Within r²SCAN+rVV10, the removal of one surface atom as WO2(g) on initially bare W(110), after adsorbing 7.1 O per nm² (0.85 nm² cell) (remark: not checked against measurements; an upper bound) is found to have an energy of removal at the most favourable site found, using surface ligands where any are needed of 11.04 eV.
An In atom (bonded to 5 O; 3.82 Å from the defect) at an O vacancy (charge +2; the missing O was bonded to 2 In and 2 Zn; nearest metals Zn at 1.9 Å, In at 2.2 Å, In at 2.3 Å, Zn at 2.6 Å and Ga at 3.2 Å) in a-InGaZnO (In:Ga:Zn = 5:1:6) was studied in r²SCAN (remark: not checked against measurements; a learned potential made the glass; without the cell's charged background, about 0.2 eV higher per unit of positive charge; with the core hole its sign may differ), where its In 1s BE shift (initial state only) vs. mean In BE of the defect-free film equals -0.08 eV and its initial-state indium 1s core-electron binding energy minus that of the same atom without the defect equals -0.06 eV.
Within RPBE//r²SCAN+rVV10, the reaction 2 N(surface) + 3 H2O(g) → 3 O(surface) + 2 NH3(g) on rearranged form of bare β-Si3N4(0001), after replacing 2 N by 3 O at 4.0 places per nm² (in-plane supercell area: 1.50 nm2) (remark: not checked against measurements; a rebuilt layer, which a real surface needn't reach; its edge-sharing tetrahedra may be unusually reactive) is found to have a cumulative average reaction energy up to this coverage, starting from zero of -4.71 eV and an interval-averaged reaction energy (coverage from 2.7/nm² to the current coverage) of -4.68 eV.
Within optB88-vdW//rev-vdW-DF2, the reaction SiCl3CH3* → CH3* + SiCl3* on Si-terminated C49-TiSi2(021) (axes a < c < b) (remark: the same calculation in rev-vdW-DF2 missed its lab check) is found to have a reaction barrier measured from the adsorbed reactant of 1.81 eV and a transition-state energy referenced to the vapour-phase reactant of 1.32 eV.
one Kr atom on free-standing graphene with a six-atom hole (one ring) whose 6 rim atoms each carry one H was studied in HSE06-D3(BJ) on r²SCAN+rVV10 geometries (remark: r2SCAN+rVV10 missed its lab check on the few such cases measured), where its E<sub>ads</sub> (physisorption, negative = bound) equals -0.168 eV.
Within r²SCAN, an In atom (bonded to 5 O; to 6 O without the defect; 2.82 Å from the defect) at interstitial H (charge +1; as a hydroxyl; nearest metals Ga at 2.5 Å, Ga at 2.6 Å, Ga at 2.6 Å, In at 2.8 Å and In at 2.9 Å) in amorphous In-Ga oxide (In:Ga = 2:1) (remark: such values missed their lab check, which had only other elements; a learned potential made the glass) is found to have a ¹¹⁵In NQCC (C_Q) of 268 MHz and an electric field gradient asymmetry parameter of 0.34.
gaseous Ir(thf) (name: (tetrahydrofuran)iridium) was studied in ωB97M-V//ωB97X-D3(BJ) (remark: not checked against measurements; a ground state's spin is unsure), where its EA (adiabatic, anion made up of loosely associated fragments) equals 1.21 eV.
Within ωB97M-V/SMD//B3LYP-D4 with no outer waters, the ligand substitution [Y(H<sub>2</sub>O)<sub>8</sub>]³⁺ + C<sub>2</sub>O<sub>4</sub>²⁻ → [Y(C<sub>2</sub>O<sub>4</sub>)(H<sub>2</sub>O)<sub>7</sub>]⁺ + H<sub>2</sub>O in water (ligand, in any protonation state: oxalate) (remark: this method missed its lab check; the method's mean absolute error on like measurements is 8.1 log units) is found to have a decadic logarithm of the complexation constant at 25 °C of 12.8 and a Δ<sub>r</sub>G° at 25 °C of -73.0 kJ mol⁻¹.
Within HSE06 + transition-state theory with a kT/h prefactor, V_O defect in the interface region of a-Al<sub>2</sub>O<sub>3</sub> on a-InGa<sub>3</sub>Zn<sub>2</sub>O<sub>8</sub> (0.7 Å into the amorphous Al2O3 from interface 1, total charge +1, reaction: H in the O vacancy → the vacancy + H on a nearby anion) (remark: one path at one site in one model; not checked against measurements) is found to have a log10(k<sub>f</sub>/s⁻¹) with zero-point energy correction at 125 °C of -18.7 and a log10(k<sub>f</sub>/s⁻¹) with zero-point energy correction at 400 °C of -5.6.
A hydrogen interstitial in rhombohedral BTO (space group R3m, No. 160) was studied in r²SCAN (remark: a lower state may be missing), where its number of unpaired electrons per defect of charge +1 equals 0.0 and its number of unpaired electrons per defect of charge 0 equals 1.
the reaction Ru(acac)3* → Ru(CH3C(O)CHC(CH2)O)(acac)2* + H* on Ru(0001) precovered with 12.6 Si per nm² (1.59 nm² cell, acac: acetylacetonate) was studied in harmonic transition-state theory on optB88-vdW//rev-vdW-DF2 (remark: the same calculation in rev-vdW-DF2 missed its lab check on clean surfaces' barriers; the layer has a lower arrangement that the search missed; the barrier may be far too high, as the path may not begin at the reactant's lowest pose; the surface itself rearranges; the layer rearranges into a lower form than its reference; the search may have missed a lower arrangement of the layer; only an estimate, as no saddle converged; may be too fast, as any rise to the separated fragments isn't counted), where its log10 of the probability of reaction per surface impingement from the gas at 300 °C equals -2.1.
An In atom (bonded to 5 O; 2.66 Å from the defect) at interstitial H (charge +1; as a hydroxyl; nearest metals Zn at 2.4 Å, In at 2.7 Å, In at 2.7 Å, In at 2.7 Å and Ga at 3.4 Å) in a-InGaZnO (In:Ga:Zn = 3:1:2) was studied in HSE06 on r²SCAN geometries (remark: such values missed their lab check, which had only other elements; a learned potential made the glass), where its ¹¹⁵In NQCC (C_Q) equals -80 MHz.
Within HSE06 + transition-state theory with r²SCAN prefactors, interstitial H in amorphous In-Ga oxide (In:Ga = 1:5) (180-atom sample no. 4) (remark: a learned potential made the glass; the activation energy is too high, to judge by measurements) is found to have an activation energy E<sub>a</sub> for diffusion of the defect with charge +1 between 100 and 400 °C of 1.35 eV and a log10 of the diffusion pre-exponential factor D<sub>0</sub> in cm²/s, charge state +1, 100 to 400 °C of -1.1.
A phosphorus interstitial in 3C-silicon carbide (under the most favourable growth conditions for the dopant, Δμ_P = 0 eV relative to the elemental phase) was studied in r²SCAN with HSE06 band edges (remark: a lower state may be missing; not checked against measurements), where its formation energy in the +2 charge state with the Fermi level at the valence band maximum equals 5.82 eV, its formation energy in the +1 charge state with the Fermi level at the valence band maximum equals 7.16 eV, its formation energy in the 0 charge state with the Fermi level at the valence band maximum equals 9.02 eV, its formation energy in the -1 charge state with the Fermi level at the valence band maximum equals 11.44 eV and its formation energy with the Fermi level at midgap equals 8.04 eV.
Within HSE06 on r²SCAN+rVV10 geometries, Nd-doped polar orthorhombic HfO<sub>2</sub> (Pca2₁) with Nd on 6.25% of cation sites and charge-compensating vacancies on 1.56% of O sites ((111) film, 0% biaxial strain, one Hf<sub>30</sub>Nd<sub>2</sub>O<sub>63</sub> SQS) (remark: not checked against measurements; 4f levels left out) is found to have a computed energy gap (counting any defect levels) of 4.94 eV.
Within B2GP-PLYP-D3(BJ)//ωB97X-D3(BJ), gaseous Mo(EtCp)H2⁻ (quintet, anion of: (ethylcyclopentadienyl)dihydridomolybdenum) (remark: a ground state's spin is unsure) is found to have a triplet energy relative to the quintet (without ZPE) of 0.02 eV.
A substitutional carbon impurity at the oxygen site in HZO (HfZrO<sub>4</sub>) (space group Pc, No. 7) (polar orthorhombic phase, Hf and Zr in alternate (001) planes, charge +2, at a 4-fold site of O, C1 symmetry, local vibrational mode: the highest of 2, mainly a stretch of O-C) was studied in r²SCAN (remark: its lab check passed, but had no case like this), where its ¹²C→¹³C isotope shift of the harmonic frequency for the defect's C atom equals -18.4 1/cm and its harmonic isotopic shift on replacing ¹⁶O with ¹⁸O at a site 1.47 Å from the defect's C equals -16.4 1/cm.
The reaction O-H* + MoO2Br2 → O-MoO2Br* + HBr on amorphous HfO<sub>2</sub> with 6.7 OH per 100 Å² of surface (surface cell area 1.19 nm², p = 10 Pa) was studied in transition-state theory on optB88-vdW//r²SCAN+rVV10 (remark: r2SCAN+rVV10 missed its lab check on sticking probabilities; one patch of a glass that a learned potential made; with estimated vibrations), where its log10 of the net rate per site in s⁻¹ at 150 °C, for this reaction in the absence of competing ones equals 3.0, its log10 of the net rate per site in s⁻¹ at 250 °C, for this reaction in the absence of competing ones equals 4.1, its log10 of the net rate per site in s⁻¹ at 350 °C, for this reaction in the absence of competing ones equals 4.1 and its log10 of the net rate per site in s⁻¹ at 450 °C, for this reaction in the absence of competing ones equals 3.9.
Within GGA-PBEsol, Rh<sub>2</sub>KAs<sub>2</sub> (space group I4/mmm, No. 139) (cell and coordinates from the r²SCAN meta-GGA) is found to have an average Fermi velocity of 5.57 ×10⁵ m/s.
the reaction SiN(C(CH3)(NCH3))(CH3)* → Me-amd* + Si* on Si-terminated NiSi2(111) (Me-amd: N,N'-dimethylacetamidinate) was studied in rev-vdW-DF2 (remark: this method missed its lab check), where its reaction barrier measured from the adsorbed reactant equals 0.60 eV.
Within r²SCAN + Boltzmann transport with a constant mean free path, InMg<sub>3</sub> (space group R-3m, No. 166) (cell and coordinates from the r²SCAN meta-GGA) (remark: not checked against measurements) is found to have a relative resistivity change in a transverse magnetic field (orbital effect, averaged over three axes, B times mean free path of 100 T nm) of 7.2 %, a relative resistivity change in a transverse magnetic field (orbital effect, averaged over three axes, B times mean free path of 1000 T nm) of 110 %, a longitudinal Lorentz-force magnetoresistance Δρ/ρ<sub>0</sub> (three-axis mean, B × mean free path = 100 T nm) of 4.1 % and a longitudinal Lorentz-force magnetoresistance Δρ/ρ<sub>0</sub> (three-axis mean, B × mean free path = 1000 T nm) of 48 %.
Within B2GP-PLYP-D3(BJ)//ωB97X-D3(BJ), the formation of the CBr<sub>3</sub>⁺/Cl⁻ ion pair in electron collisions with free CClBr<sub>3</sub> molecules (remark: not checked against measurements) is found to have a thermodynamic energy threshold E<sub>thr</sub> at 0 K of 7.07 eV.
ZnNi<sub>2</sub>Ge (space group Fm-3m, No. 225) was studied in RPBE, where its lattice constant a equals 5.875 angstrom.
Within r²SCAN-D4//ωB97X-D3(BJ), gaseous GaBrI (name: bromoiodogallium) (remark: not checked against measurements) is found to have a vertical IE of 8.59 eV, an adiabatic ionization potential of 7.71 eV and an adiabatic electron affinity of 3.01 eV.
Within ωB97M-V//r²SCAN+rVV10, Mo(CO)6 adsorbed on a full inhibitor layer of 2,2,6,6-tetramethyl-3,5-heptanedione (enol) (bound by Hthd + OH* → C11H19O2* + H2O; 1.4 per nm²), less one molecule per cell, on amorphous SiO2 with 4.1 OH per nm² (1.45 nm² cell) (remark: not checked against measurements; one patch of a glass that a learned potential made; the slab has a lower form) is found to have a molecular adsorption energy (negative if bound) of -0.89 eV.
Within r²SCAN+rVV10//rev-vdW-DF2, TaI<sub>3</sub> surface species on an Al<sub>3</sub>Ta(110) slab with aluminum termination (remark: the same calculation in rev-vdW-DF2 missed its lab check on binding energies) is found to have an adsorption free energy in the harmonic approximation at 200 °C and 10 Pa of -3.00 eV, an adsorption free energy in the harmonic approximation at 300 °C and 10 Pa of -2.70 eV and an adsorption free energy in the harmonic approximation at 400 °C and 10 Pa of -2.41 eV.
Within r²SCAN+rVV10, a Cl atom (bonded to Ti, and to 2 Rh of the surface; one of 2 alike) of intact adsorbed TiCl4 on clean (111) surface of rhodium (coverage 1.01 × 10¹⁴ cm⁻²) is found to have an interatomic distance between bonded Cl and Ti atoms of 2.46 angstrom, a shortest Cl–Rh bond length to the surface of 2.52 angstrom, a Cl-Rh bond length to surface (max) of 2.56 angstrom and a z − z(top heavy atom of the adsorbate-free surface) of 2.2 angstrom.
Within PBE0-D3(BJ)/SMD//B3LYP-D4 with no outer waters, the solution equilibrium [In(H<sub>2</sub>O)<sub>6</sub>]^3+ + C<sub>2</sub>H<sub>7</sub>NO <=> [In(C<sub>2</sub>H<sub>7</sub>NO)(H<sub>2</sub>O)<sub>4</sub>]^3+ + 2 H<sub>2</sub>O with water as the solvent (ligand, in any protonation state: ethanolamine) (remark: the same calculation in ωB97M-V/SMD missed its lab check; the method's mean absolute error on like measurements is 8.8 log units) is found to have a decadic logarithm of the complexation constant at 25 °C of 9.5.
Within PBEsol + dilute-defect thermodynamics, a calcium vacancy defect in CaAl<sub>2</sub> (space group Fd-3m, No. 227) (remark: the same calculation in r2SCAN missed its lab check on diffusion in compounds) is found to have an effective formation energy at 300 °C in the stoichiometric crystal of 1.68 eV, an E<sub>f</sub>^eff (300 °C, 0.2 at.% excess Al) of 0.79 eV and an E<sub>f</sub>^eff (300 °C, 0.2 at.% excess Ca) of 2.77 eV.
Within ωB97M-V/SMD//B3LYP-D4 with no outer waters and a literature proton hydration energy, the aqueous equilibrium [Ru(C2H7O7P2)(H2O)5]²⁺ ⇌ [Ru(C2H6O7P2)(H2O)4]⁺ + H2O + H⁺ (ligand, in any protonation state: 1-hydroxyethane-1,1-diphosphonate) (remark: this method missed its lab check; the method's mean absolute error on like measurements is 4.1 log units) is found to have a pKa value at 25 °C of -9.0 and a Δ<sub>r</sub>G° at 25 °C of -51.1 kJ mol⁻¹.
Within PBEsol + defect scattering theory, off-center substitutional Hf at the Co site in cobalt disilicide (CoSi<sub>2</sub>) (space group Fm-3m, No. 225) (remark: not checked against measurements; may not be converged with the cell's size) is found to have a residual resistivity per atomic percent in the dilute limit of 19.6 μΩ cm per at.%.
Within RPBE on rescaled r²SCAN geometries, a free-standing 0.48 nm diameter [110] nanowire of Au (space group Fm-3m) (3 atoms per repeat, 300 K, current along the wire) (remark: not checked against measurements) is found to have a conductance in the ballistic limit of 3.00 G₀, a ballistic electrical conductance divided by cross-section area of 1.24 ×10¹⁵ S/m², a bulk-normalized ballistic conductance per area of 1.42 and a σ/σ<sub>bulk</sub> in the constant relaxation time approximation with τ = τ<sub>bulk</sub> of 1.16.